formula	space group	case	theory	work function Φ [eV]
hexagonal PtB (platinum monoboride)	P6_3/mmc	(10-11) surface plane	r²SCAN+rVV10	5.38